DFT results

DFT (r2SCAN) predicts that a Si vacancy with added 4 H near the interface of HfO2/SiO2 on Si0.75Ge0.25(001) strained to Si (3.1 Å into the Si0.75Ge0.25 from interface 1, the upper (001) face of Si0.75Ge0.25 against SiO2) (remark: one site in one model; not checked against measurements) has a binding energy (positive if bound) relative to 4 free H atoms (charge 0 before and after) of 12.46 eV and a binding energy (positive if bound) relative to 4 free H atoms (Fermi level at the VBM of Si0.75Ge0.25) of 12.46 eV.